Calculated properties

1. InAuP2 in P-4m2, #115: PBE electronic density of states near the Fermi level (within about 0.2 eV) 0.230 states/eV per atom, average band velocity magnitude at E_F 6.100 10⁵ m/s
2. LaGaAs in I-4m2, #119: PBE+D3(BJ) electronic density of states near the Fermi level (within about 0.2 eV) 0.274 states/eV per atom
3. ZnHgS2 in R-3m, #166: LDA electronic density of states near the Fermi level (within about 0.2 eV) 0.303 states/eV per atom, average band velocity magnitude at E_F 4.490 10⁵ m/s
4. HfSSe in P-6m2, #187: PBE+D3(BJ) (remark: doubtful) electronic density of states near the Fermi level (within about 0.2 eV) 0.150 states/eV per atom